Relaxed structures from a DFT study of the reaction RuO(CH2CHCHCH2)* → Ru(CH2CHCHCH2)* + O* on Ru(10-15) precovered with 8.9 O per nm²

They can include metastable forms and reference structures, such as a clean host or a free molecule. Learned potentials proposed many of the starting structures, and made any amorphous part.

A slab (O12Ru80), relaxed in rev-vdW-DF2 with the first 40 atoms held:
92
Lattice="12.5651 0 0 -1.1695 10.7792 0 0 0 25" pbc="T T F"
Ru 6.883 0.747 6
Ru 6.591 3.442 6
Ru 6.299 6.136 6
Ru 6.006 8.831 6
Ru 0.308 0.034 6.134
Ru 0.016 2.728 6.134
Ru -0.276 5.423 6.134
Ru -0.569 8.118 6.134
Ru 4.544 1.856 6.803
Ru 4.252 4.551 6.803
Ru 3.96 7.246 6.803
Ru 3.667 9.941 6.803
Ru 10.535 1.143 6.937
Ru 10.242 3.838 6.937
Ru 9.95 6.533 6.937
Ru 9.657 9.227 6.937
Ru 2.498 0.271 7.607
Ru 2.205 2.966 7.607
Ru 1.913 5.661 7.607
Ru 1.621 8.355 7.607
Ru 8.196 2.252 7.741
Ru 7.903 4.947 7.741
Ru 7.611 7.642 7.741
Ru 7.318 10.337 7.741
Ru 0.159 1.381 8.411
Ru -0.134 4.075 8.411
Ru -0.426 6.77 8.411
Ru -0.718 9.465 8.411
Ru 6.149 0.667 8.544
Ru 5.857 3.362 8.544
Ru 5.564 6.057 8.544
Ru 5.272 8.752 8.544
Ru 10.385 2.49 9.214
Ru 10.092 5.185 9.214
Ru 9.8 7.88 9.214
Ru 9.508 10.574 9.214
Ru 3.81 1.777 9.348
Ru 3.518 4.471 9.348
Ru 3.225 7.166 9.348
Ru 2.933 9.861 9.348
Ru 8.349 0.89 10.002
Ru 8.056 3.607 10.021
Ru 7.727 6.295 9.985
Ru 7.484 8.993 10.02
Ru 1.472 2.876 10.117
Ru 1.18 5.593 10.111
Ru 1.785 0.206 10.162
Ru 0.903 8.275 10.162
Ru 5.985 2.017 10.802
Ru 5.4 7.391 10.815
Ru 5.127 10.107 10.826
Ru 11.966 1.302 10.908
Ru 11.674 3.994 10.934
Ru 5.698 4.716 10.868
Ru 11.409 6.694 10.907
Ru 11.091 9.369 10.91
Ru 3.934 0.417 11.638
Ru 3.052 8.532 11.637
Ru 9.64 2.417 11.687
Ru 3.711 3.092 11.674
Ru 9.358 5.063 11.74
Ru 3.405 5.854 11.67
Ru 9.109 7.831 11.749
Ru 8.743 10.486 11.756
Ru 1.562 1.525 12.422
Ru 1.252 4.238 12.399
Ru 1.008 6.949 12.429
Ru 0.761 9.637 12.385
Ru 7.681 0.76 12.498
Ru 7.35 3.562 12.506
Ru 6.758 9.013 12.508
Ru 7.042 6.179 12.558
Ru 11.75 2.726 13.134
Ru 11.55 5.262 13.139
Ru 11.296 8.094 13.148
Ru 10.955 10.699 13.129
O 8.954 6.394 13.187
O 2.524 2.997 13.289
O 2.254 5.715 13.303
Ru 5.326 1.904 13.416
Ru 5.067 4.645 13.405
Ru 4.717 7.37 13.431
Ru 4.324 10.021 13.361
O 7.291 2.127 13.862
O 6.63 7.649 13.9
O 0.345 1.496 14.089
O -0.151 6.735 14.105
O -0.274 9.55 14.103
O 4.937 0.515 14.664
O 4.865 3.283 14.692
O 4.584 5.924 14.706
O 4.033 8.648 14.659
